We ran transition-state theory on RPBE with PBEsol's prefactor on a single Au adatom at a square-microfacet (A-type) step on the Pt(111) surface (remark: the same calculation in r2SCAN+rVV10 missed its lab check on barriers) and found that its per-path rate constant for interlayer hopping down the step at 25 °C is 4.6e+09 s⁻¹, its per-path rate constant for interlayer hopping down the step at 100 °C is 1.4e+10 s⁻¹ and its per-path rate constant for interlayer hopping down the step at 250 °C is 4.8e+10 s⁻¹.